Formula  Symmetry  Theory  Result
orthorhombic Au₂MgSc₃  Pmc2₁  r²SCAN  volume per atom 20.8 A^3/atom
rhombohedral KO₂Rh  R-3m  r²SCAN  average electron effective mass 1.30 m₀
tetragonal ordered MgHf₀.₅Zr₄.₅  P4/mmm  r²SCAN  ε2 at 3 eV excluding the intraband (Drude) term 15; ε2 at 5 eV excluding the intraband (Drude) term 6.1
Ag2Al  Pnma  r²SCAN  volume per atom 16.4 A^3/atom